DFT results

[LDA] MoPt2-type VNi₂, (010) face, t_film = 5.3 Å: E_surf = 3.75 J m⁻²
[PBEsol] ZrSiO4 (space group I41/amd), (110) surface, 4.7 Å film: E_surf = 1.29 J m⁻²